Calculated properties

ordered Cs₀.₂Rb₀.₈Br (I4/mmm) was studied in DFT-HSE06, where its volume equals 44.0 Å³ per atom. A neutral In vacancy (site 2 of 2) in MgIn2GeO6 (R3) (40-atom cell, from the pure elements) was studied in SevenNet-0 (machine-learned potential), where its formation energy equals 7.42 eV. Within BEEF-vdW, a Pt-on-Pd substitution (Pt_Pd) in Nb₂MnPd (P4/mmm) (1-in-8 replacement) is found to have a substitution energy of -0.61 eV. TlHgInBr₅Cl (P1) was studied in SevenNet-l3i5 (machine-learned potential), where its elastic Debye temperature equals 91.31 K. Mn4Fe4Co (I4/mmm) was studied in DFT-r2SCAN, where its net magnetic moment equals 1.87 μB per atom. Within HSE12s, Nb5Te4 (I4/m) is found to have a density of states within about 0.4 eV of the Fermi level of 0.459 states/eV per atom. The (100) surface plane of LaPdCuSn₂ (P2₁/m) (9.1 Å thick film) was studied in mBEEF (remark: doubtful: it includes the strain energy of another functional's geometry), where its surface energy equals 1.01 J/m². The (010) surface plane of Sr₂Pt₂InSn₃ (Cm) (6.6 Å thick film) was studied in DFT-PBEsol, where its work function equals 3.71 eV. The (101̄0) surface plane of ZrPtSi (P6̄2m) (20.8 Å thick film) was studied in DFT-PBEsol, where its work function equals 4.54 eV. A neutral vacant Si site (Va_Si) in a sheet of Ti₂SiAsTe₂ (24-atom cell, μi = μi(pure element)) was studied in DFT (LDA) (remark: doubtful: it includes the strain energy of another functional's geometry), where its formation energy equals 0.88 eV. Sb substituting for Sn in Nb6FeSn2 (P31m) (1 in 6) was studied in DFT-PBEsol, where its density of states within about 0.4 eV of the Fermi level equals 0.779 states/eV per atom. The (110) surface plane of K₂Pd₃Se₄ (Fmmm) (10.9 Å thick film) was studied in DFT-r2SCAN, where its work function equals 4.38 eV. Within DFT-PBEsol, an As-on-Sb substitution (As_Sb) in Ti₂SbS (R3m) (1-in-16 replacement) is found to have a substitution energy of -0.49 eV. CaB₂C₂ (I4/mcm) was studied in DFT-r2SCAN, where its elastic constant C33 equals 151.9 GPa, its elastic constant C44 equals 60.04 GPa, its Poisson's ratio (Hill average) equals 0.209, its longitudinal speed of sound in a polycrystal equals 10.20 km/s, its transverse speed of sound in a polycrystal equals 6.184 km/s and its elastic Debye temperature equals 926.0 K. A neutral vacant Si site (Va_Si) (site 1 of 3) in Ca₂CoPt₃Si₄ (P4̄m2) (30-atom supercell) was studied in DFT-HSE06 (remark: doubtful: the cells may be in different spin or electronic states, so their differences needn't come from the stated change), where its density of states within about 0.4 eV of the Fermi level equals 0.371 states/eV per atom, its spin polarisation near the Fermi level equals 2.36 %, its net spin moment of the cell equals 4.957 μB and its largest spin moment on one atom equals 1.796 μB. Within DFT-r2SCAN, a Sn-on-Ni substitution (Sn_Ni) in infinite-layer LaNiO₂ (1-in-8 replacement) is found to have a lattice constant a of 4.007 Å, a lattice constant c of 3.358 Å, a mean distance from the doped site to its 4 nearest neighbours of 2.131 Å and a change in volume per atom of 2.614 %.